First-principles data

dissociation of adsorbed CH3CH2OH into adsorbed CH2CH2OH and H on F-precovered Ir(111) (11.6 F atoms per nm²), simulation cell of 1.03 nm² in the surface plane by RPBE//rev-vdW-DF2 (remark: not checked against measurements) => ΔE_r (each adsorbed species calculated separately) 0.20 eV
amorphous HfO2 with 6.7×10¹⁴ OH/cm², reaction Hf(NEtMe)4 → HfC12H32N4(H)* (in which the surface's O-H bond parts, with what it took from the surface in brackets; Hf(NEtMe)4 = tetrakis(ethylmethylamido)hafnium) at a full inhibitor layer of bis(dimethylamino)dimethylsilane (bound by SiMe2(NMe2)2 + H* → SiC4H12N* + C2H7N; 1.7 per nm²), less one molecule per cell,, lateral cell area: 1.19 nm² by r2SCAN+rVV10 (remark: not checked against measurements; a product has no bond to the surface, and might desorb; one patch of a glass that a learned potential made) => reaction energy from the separated reactants to the adsorbed products -1.53 eV
cyclo[CH2CH2CH2CH2CH2]* → cyclo[CH2CH2CH2CH2CH]* + H* on the Si-terminated (10-12) surface of TaSi2 by RPBE//rev-vdW-DF2 (remark: not checked against measurements) => ΔE_r (each adsorbed species calculated separately) 0.15 eV
dissociation of adsorbed CH2CH into adsorbed C2H2 and H on Mo(321) by r2SCAN+rVV10//rev-vdW-DF2 (remark: not checked against measurements) => ΔE_r (each adsorbed species calculated separately) -1.03 eV
amorphous Ta2O5 with 4.7×10¹⁴ OH/cm², reaction Hf(MeCp)2Me2 → Hf(MeCp)2Me* + Me* (Hf(MeCp)2Me2 = dimethylbis(methylcyclopentadienyl)hafnium), lateral cell area: 1.27 nm² by r2SCAN+rVV10 (remark: not checked against measurements; one patch of a glass that a learned potential made; the slab has a lower form) => reaction energy from the separated reactants to the adsorbed products -1.76 eV
NCHCHN* → CHCHN* + N* on Al/Ni-terminated NiAl(110) by optB88-vdW//rev-vdW-DF2 (remark: not checked against measurements) => ΔE_r (each adsorbed species calculated separately) 0.57 eV
Langmuir–Hinshelwood step Al(CH3)(a) + H(a) → Al(a) + CH4(a) on the (110) face of W by optB88-vdW//rev-vdW-DF2 (remark: this method puts whole depositions too far uphill) => ΔE_r (each adsorbed species calculated separately) 0.75 eV
Si(001)-2×1 with H background coverage around the reaction site and one Sn atom just beneath that site, reaction Cl* + H* → HCl(g) (recombinative desorption) at the two atoms of one dimer (Si-Cl and Si-H), 2.36 nm² slab cell by r2SCAN+rVV10 (remark: not checked against measurements) => ΔE to the non-interacting products (reaction energy) 2.97 eV
clean Ru(0001), reaction MoO2Cl2 → MoO2Cl* + Cl*, lateral cell area: 1.01 nm² by optB88-vdW//r2SCAN+rVV10 (remark: not checked against measurements) => energy of the adsorbed products relative to the separated reactants, with surface annealing -3.57 eV
surface step Ni(CH2CHCH2)2* + H* → Ni(CH2CHCH2)* + CH3CHCH2* on the Ni/Si-terminated (111) face of NiSi by optB88-vdW//rev-vdW-DF2 (remark: this method puts whole depositions too far uphill) => ΔE_r (each adsorbed species calculated separately) -1.05 eV
reaction SiHCH3* → CH3* + SiH* on Si/Ti-terminated C54-TiSi2(131) (axes a < b < c) by optB88-vdW//rev-vdW-DF2 (remark: not checked against measurements) => ΔE_r (each adsorbed species calculated separately) 0.22 eV
hydroxylated tetragonal SrTiO3(001), SrO-ended, with 3.3 OH that bridge two Sr and 3.3 lattice OH per nm², etch step *Sr + *OH + HI(g) → *Sr-I + H2O(g) (HI turning OH into H2O, with its I going to Sr), lateral cell area of 1.21 nm² by ωB97M-V//r2SCAN+rVV10 (remark: not checked against measurements; the surface is metastable, as it has a lower form) => reaction energy from the separated reactants to the separated products -1.36 eV
the reaction IrH* + H* → Ir* + H2* on Si-terminated IrSi(011) (axes b < a < c) by r2SCAN+rVV10//rev-vdW-DF2 (remark: this method puts whole depositions too far uphill) => ΔE_r (each adsorbed species calculated separately) 1.23 eV
the reaction Rh(MeCp)* + O* → Rh(cyclo[C(CH2)CHCHCHCH])* + OH* on Rh(211) by rev-vdW-DF2 (remark: this method puts whole depositions too far uphill) => ΔE_r (each adsorbed species calculated separately) -0.48 eV
reaction Al(C2H5)3* + Ti(N(CH3)2)2Cl2* → Al(C2H5)3Cl* + Ti(N(CH3)2)2Cl* on Al-terminated γ-TiAl(110) by optB88-vdW//rev-vdW-DF2 (remark: this method puts whole depositions too far uphill) => ΔE_r (each adsorbed species calculated separately) 0.13 eV
Na2Si2O5 glass, reaction Si-O + H2O → Si-OH + H-O of one molecule with one Si-O bond, for one 1.57 Å Si–O bond chosen for a low-energy transition state, attacked Si bonded to 4 O, leaving O bonded to 1 Si and 3 Na at 92°, 100° and 147° to that bond by PBE0-D3(BJ) on r2SCAN+rVV10 geometries (remark: the same calculation in r2SCAN+rVV10 missed its lab check on reaction energies; a learned potential made the glass; other bonds change too; the search is unsure in glasses with a metal; the attacked bond doesn't fully break) => energy of the product minus that of the free molecule plus the empty glass -0.76 eV